Simulation summary

Formula	Space group	Case	Method	Result	lab value
fluorite-type barium fluoride	-	-0.8% biaxial strain in the (110) plane	DD-PBE0	calculated band-gap energy 11.40 eV	unstrained BaF2 (fluorite, Fm-3m): band gap = 10.59 eV (low temperature)
LaSeCl	Pmmn	-	LDA	enthalpy of formation -2.24 eV/atom	-
YTiNO2	I212121	-	r2SCAN	enthalpy of formation -3.02 eV/atom	-
SrZnP	C2/m	-	DD-PBE0	calculated band-gap energy 1.00 eV	-